1. Ba2STe (space group #160): AM05 ΔE (vs. R-3m phase) 50.40 meV/atom
2. BaAlGaTe4 (space group #111): HSE06 ρ_calc 4.946 g/cm³, average distance from each atom to its closest neighbor 2.775 Å, length of lattice vector a 8.608 Å, cell length c 6.745 Å, mean separation ⟨d⟩ between aluminum and its 4 closest neighbors 2.632 Å, mean separation ⟨d⟩ between gallium and its 4 closest neighbors 2.640 Å